Calculated properties

Task: estimate the PBEsol on HSE06 geometries result for a complex of F on the O site and Y on the Hf site (F_O–Y_Hf) in monoclinic HfO2 (charge -1, spin 1/2, on the O site with 3 Hf at a mean 2.08 Å, about C1 symmetry, nucleus: F with 2 Hf at 2.16 to 2.22 Å, 1 Y at 2.24 Å and 1 O at 2.47 Å, part of the defect, 2.16 Å from the atom with the most spin).
Answer: spin density integrated over the atom's Voronoi cell 0.009 electrons

Task: estimate the r2SCAN on HSE06 geometries result for F on C's site next to Si on C's site in 4H-SiC (space group P63mc) (4H polytype, charge 0, spin 1/2, on the quasi-cubic site of C and the quasi-cubic site of C, about C1 symmetry, nucleus: Si with 2 C at 1.88 to 1.91 Å and 2 Si at 2.21 to 2.45 Å, 3.21 Å from the atom with the most spin).
Answer: spin density integrated over the atom's Voronoi cell 0.062 electrons

Q: What does r2SCAN on HSE06 geometries give for Pt on Si's site next to Sb on Si's site in diamond cubic Si (space group Fd-3m) (charge 0, spin 1/2, about Cs symmetry, nucleus: Si with 1 Pt at 2.30 Å and 3 Si at 2.32 to 2.41 Å, 2.3 Å from the atom with the most spin, mean of 2 alike)?
A: The spin density integrated over the atom's Voronoi cell is 0.054 electrons.

Q: What does HSE06 give for a complex of a substitutional In dopant and a substitutional S dopant (In_Ge–S_Ge) in diamond-cubic Ge (space group Fd-3m) (at the measured lattice, charge 0, spin 1/2, about C3v symmetry, nucleus: Ge with 4 Ge at 2.45 Å, 7.93 Å from the atom with the most spin, mean of 6 alike) (remark: the cell is far too small for this state; sensitive to the k-mesh)?
A: The spin density integrated over the atom's Voronoi cell is 0.008 electrons, the s-projected spin magnetization within the atom's PAW sphere is 0.003 electrons and the p-projected spin magnetization within the atom's PAW sphere is 0.001 electrons.